{"formula": "missing O atom with 2 H atoms added, near the boundary of amorphous HfO2 on amorphous InGa3Zn2O8", "case": "2.0 Å into the amorphous HfO2 from interface 1", "xc": "HSE06 hybrid DFT", "remark": "one site in one model; shallow levels aren't counted; the passivant doesn't stay bonded at the defect; includes a wider rearrangement of the stack", "charge state stable throughout the band gap of amorphous InGa3Zn2O8 [e]": 4}